Computed values

| Formula | Symmetry | Method | Result |
|---|---|---|---|
| triclinic C₁₂H₁₈Cd₃N₁₂O₂S₄ | P1̄ | r2SCAN+rVV10 | effective mass m_n* for electrons 8° away from the c axis 1.5 mₑ; electron mass 12° off the a-axis 2.6 mₑ; conduction-band effective mass 5° off the ac-plane normal 4.0 mₑ |
| hexagonal AlPtTh | P6̄2m | r2SCAN meta-GGA | plasma energy 2.72 eV; root-mean-square Fermi velocity 4.34 ×10⁵ m/s; interconnect figure of merit ρλ 34.6 ×10⁻¹⁶ Ω m²; smallest principal plasma frequency 2.32 eV; max. plasma freq. 3.38 eV; product of resistivity and electron mean free path along the most favourable axis 23.6 ×10⁻¹⁶ Ω m² |
| La3GdHf4O14 | R-3m | r2SCAN meta-GGA | m_e* 13.00 mₑ |
| rhombohedral Bi₂CaGaO₆ | R3 | r2SCAN meta-GGA | m_e* in the ab plane 1.7 mₑ; electron effective mass along [001] 2.0 mₑ |